Calculated properties

Ga4 N1 P2 Sb1 [#156], uniaxial strain ε = +2% along [11̄00]; DFT-r2SCAN; wavenumber of the lowest-lying optical phonon at the Brillouin zone centre (negative if imaginary): 47.13 1/cm